We ran r2SCAN meta-GGA on an added Ga atom in a-Al3O3N (charge +3, mean over cells' lowest sites) (remark: a learned potential made the glass) and found that its Bader charge of Ga is 1.86 e and its net spin moment is 0.0 μB.
When the F_O-N_O associate in m-zirconium dioxide (charge -1, spin 1/2, on the O site with 4 Zr at a mean 2.21 Å and the O site with 3 Zr at a mean 2.09 Å, about C1 symmetry, nucleus: Zr with 6 O at 2.10 to 2.30 Å and 1 F at 2.18 Å, with the most spin) is calculated with DD-PBE0 on HSE06 geometries, the net spin on the atom (in its Voronoi cell) is 0.309 electrons.
We ran ωB97M-V/SMD//B3LYP-D4 on the first intermediate in the aqueous cleavage of the Ge-Si bond of Ge(SiH3)2(OH)-SiH3 (a cluster model of SiGe) by NH2O⁻ (3 further explicit waters, etchant at 1 mol/L, associative path; at this point: adduct) and found that its Ge-Si Wiberg bond order (bond to the leaving group) is 0.96, its intrinsic atomic orbital charge on the central Ge is 0.34 e and its intrinsic atomic orbital charge on the leaving Si is 0.43 e.
We ran HSE06 hybrid DFT on an added F atom (bonded to 1 N at 1.43 Å; 5.4 Å into the amorphous Si4O5N2 from the interface) at an N dangling bond (backed by two Si) with added F (charge 0; 5.0 Å into the amorphous Si4O5N2 from the interface) in a stack of Si4O5N2-covered Si(001) (remark: one small model of the interface) and found that its intrinsic-atomic-orbital (IAO) charge of F (ground state) is -0.23 e.
We ran HSE06 on r2SCAN geometries on an O atom (bonded to 2 In and 2 Zn; 3.30 Å from the defect) at an O vacancy (charge 0; the missing O was bonded to 1 In and 2 Zn; nearest metals Zn at 1.6 Å, Zn at 1.6 Å, In at 1.9 Å, Zn at 3.3 Å and Zn at 3.4 Å) in a-InZnO (In:Zn = 1:2) (remark: such values missed their lab check; a learned potential made the glass) and found that its quadrupole coupling C_Q of ¹⁷O is -2.87 MHz.
We ran LAK on r2SCAN geometries on an O atom (bonded to 3 Ga; 3.41 Å from the defect) at interstitial H (charge -1; as a hydroxyl; nearest metals Ga at 2.3 Å, Zn at 2.6 Å, In at 2.7 Å, Ga at 2.7 Å and Ga at 3.0 Å) in amorphous In-Ga-Zn oxide (In:Ga:Zn = 3:2:1) (remark: such values missed their lab check; a learned potential made the glass; it may ionize in a larger cell; metals trap two of the electrons, and in HSE06 such forms are almost never as stable as charge +1) and found that its quadrupole coupling C_Q of ¹⁷O is 5.39 MHz.
When the reaction Ni(iPr-amd)2* → Ni(iPr-amd)* + iPr-amd* on Al/Ni-terminated NiAl(110) precovered with 1.8 CH3CH(CH2)CH3 per nm² (1.64 nm² cell, iPr-amd: N,N'-diisopropylacetamidinate) is calculated with r2SCAN+rVV10//rev-vdW-DF2 (remark: the same calculation in rev-vdW-DF2 missed its lab check on clean surfaces' barriers; the barrier may be far too high, as the path may not begin at the reactant's lowest pose; the surface itself rearranges; the layer rearranges into a higher form than its reference, and a lower one may exist; any barrier to entering the layer is left out), the energy of the transition state relative to the gas-phase reactant is -0.27 eV.
We ran r2SCAN on r2SCAN+rVV10 geometries on a Cl atom (in Cl3Zr; bonded to Zr; one of 2 alike) of reacted ZrCl4 (split into Cl3Zr (on Al and O) and Cl (on Al)) on bare amorphous Al2O3 (coverage 0.90 per nm²) (remark: one small patch, and a learned potential made the glass; other products may be lower) and found that its Bader charge of Cl (ground state) is -0.61 e, its Bader charge of Cl (with the core hole, counting its charge) is 0.09 e, its adsorbate's gain of Bader electrons with the core hole (which overstates the charge transfer) is 0.17 and its range of the initial-state Cl 2p3/2 shifts over the like atoms (highest less lowest) is 0.31 eV.
We ran HSE06 ΔSCF on r2SCAN+rVV10 geometries on a Cl atom (bonded to Si; accepting 2 H bonds from O; Cl-Si 2.39 Å) of intact adsorbed SiH2Cl2 on hydroxylated MgO(111), with 13.1 bridging OH per nm² (coverage 1.09 per nm²) (remark: its lab check passed, but had no case like this; at best metastable, as a reacted form is lower; a bond of the surface opens) and found that its core-level Cl 2p3/2 binding energy (from the vacuum level of the adsorbate-free surface, calibrated to one measured line) is 200.95 eV.
When the reaction cyclo[CCHCH(O)CHCH]* → cyclo[CCHCHCHCH]* + O* on Pt(111) is calculated with rev-vdW-DF2 (remark: not checked against measurements), the reaction energy (each species adsorbed separately) is -0.11 eV.
We ran r2SCAN+rVV10 on the band of the N-C stretch of CH3 bonded to N (mixed with the N-C stretch of CH2 bonded to C and N; the higher in wavenumber of 2 such; one mode per cell) at the reacting site after the step Hf(NEtMe)4 → Hf(NEtMe)3* + NEtMe* on bare β-Si3N4(0001) (1.5 nm² cell) (remark: such values missed their lab check in r2SCAN+rVV10; the product may have lower forms) and found that its harmonic wavenumber is 1035 cm-1 and its harmonic wavenumber with D in place of H is 866 cm-1.
We ran DD-PBE0 on HSE06 geometries on the F_O-Ti_Hf associate in baddeleyite-type hafnia (charge 0, spin 1/2, on the O site with 3 Hf at a mean 2.08 Å, about C1 symmetry, nucleus: Hf with 7 O at 2.06 to 2.26 Å, 3.33 Å from the atom with the most spin) and found that its net spin on the atom (in its Voronoi cell) is 0.001 electrons.
We ran rev-vdW-DF2 on the reaction HCOOH* → COOH* + H* on Mo(321) precovered with 9.0 CO per nm² (1.11 nm² cell) (remark: this method missed its lab check on clean surfaces' barriers; the layer has a lower arrangement that the search missed; the layer rearranges into a higher form than its reference, and a lower one may exist; the search may have missed a lower arrangement of the layer) and found that its energy of the transition state less that on the clean surface, both relative to the gas is 0.75 eV.
We ran DFT (PBEsol) on the band of the antisymmetric C-H stretch of CH3 bonded to C (2 modes per cell) at the reacting site after the step Si-H* + Ru(EtCp)(dmpd) → Si-Ru(EtCp)* + Hdmpd (dmpd = 2,4-dimethylpentadienyl) on (2×1)-reconstructed Si(100) surface with each dimer atom capped by a single H (1.2 nm² cell) (remark: the product may have lower forms) and found that its harmonic wavenumber (intensity-weighted mean) is 3028 cm-1.
We ran r2SCAN+rVV10 on the band of the antisymmetric deformation of CH3 bonded to N (mixed with the antisymmetric deformation of CH3 bonded to C; scissor of CH2 bonded to C and N; 7 modes per cell) at the reacting site after the step Hf(NEtMe)4 → Hf(NEtMe)3* + NEtMe* on clean Ge(100)-p(2×2) with buckled dimers (1.3 nm² cell) (remark: the product may have lower forms) and found that its share of the named motion in the band is 56 %.
When the gas-phase ion-pair dissociation e⁻ + HfCl4(C2H4) → HfCl3(C2H4)⁺ + Cl⁻ + e⁻ is calculated with CCSD(T)//ωB97X-D3(BJ) (remark: not checked against measurements), the thermochemical threshold energy at 0 K is 7.74 eV.
We ran DFT (PBEsol) on wurtzite-type AlN with calcium substituted on 16.7% and zirconium on 16.7% of the cation sites ((0001) film at +2% biaxial strain, one quasi-random Al32Ca8Zr8N48 cell, uniform polarization reversal through the layered hexagonal structure) (remark: not checked against measurements) and found that its switching barrier is 159.6 meV per formula unit, its energy of the reversed state relative to the start, with the dopants left in place is -16.8 meV per formula unit and its spontaneous polarization (half the charge switched along c) is 97.5 μC/cm².
When the reaction Ir(C5H5)(cod) + HCOOH → Ir(HCOO)(cod) + C5H6 in the gas phase (cod: 1,5-cyclooctadiene) is calculated with ωB97M-V//ωB97X-D3(BJ), the Eckart tunneling factor at the highest transition state (100 °C) is 3.9, the Eckart tunneling factor at the highest transition state (200 °C) is 2.4, the Eckart tunneling factor at the highest transition state (300 °C) is 1.8 and the Eckart tunneling factor at the highest transition state (400 °C) is 1.6.
We ran RPBE//rev-vdW-DF2 on the reaction CH3CH(CH3)OH* → CH3CH(CH3)O* + H* on Ru(0001) precovered with 1.3 cod per nm² (1.59 nm² cell, cod: 1,5-cyclooctadiene) (remark: any barrier to entering the layer is left out) and found that its energy of the transition state relative to the gas-phase reactant is 0.87 eV.
When an extra Re atom in amorphous Ru72B28 (relaxed from the largest voids, mean over sites) is calculated with RPBE on r2SCAN geometries (remark: the same calculation in r2SCAN missed its lab check; a learned potential made the glass; single hops understate the barrier to diffusion), the barrier of the easiest single hop is 1.71 eV.
When the band of the rock of CH3 bonded to Si and W (mixed with the rock of CH3 bonded to Si; the higher in wavenumber of 2 such; one mode per cell) at the reacting site after the step SiMe3(NMe2) → SiMe3* + NMe2* on clean W(110) (1.1 nm² cell) is calculated with r2SCAN+rVV10 (remark: the product may have lower forms), the share of the named motion in the band is 59 %.
When substitutional Ga (Au site) at the 1/2⟨110⟩ dislocation of 60° character in cubic gold (Au) (Fm-3m, no. 225) (Burgers vector 1/2⟨110⟩, line along ⟨110⟩, glide plane (111), one defect per 8.7 Å of line) is calculated with RPBE on PBEsol geometries (remark: the same calculation in r2SCAN missed its lab check in other metals), the binding energy to the dislocation (positive if they attract) is 0.10 eV.
When a surface Ge atom (bonded to H, Si and Ge, and to S of the adsorbate; 0.1 Å below the adsorbate-free surface's top heavy atom) beside reacted SF4 (split into F3S (on Ge) and F (on Si)) on Si0.5Ge0.5(100)-(2×1), with one H on each dimer atom (coverage 0.82 per nm²) is calculated with r2SCAN on r2SCAN+rVV10 geometries (remark: one random arrangement of the alloy; other products may be lower), the Bader charge of Ge (ground state) is 0.50 e and the Bader charge of Ge (with the core hole, counting its charge) is 0.19 e.
We ran ωB97X-D3(BJ) on the gas-phase silylation reaction Ti(N(CH3)2)4 + SiH2Cl2 → Ti(N(CH3)2)3(SiHCl2) + HN(CH3)2 and found that its transition-state entropy at 298 K and 1 bar (relative to the separated reactants, singlet path, step 1 of 2) is -178.7 J/(mol K) and its zero-point contribution to the transition-state enthalpy (relative to the separated reactants, singlet path, step 1 of 2) is 0.1 kJ/mol.